Simulation summary

When Sc$_{\mathrm{Mg}}$ in AlB2-type MgB$_{2}$ (1 in 24) is calculated with r2SCAN meta-GGA, the substitution energy is -2.17 eV.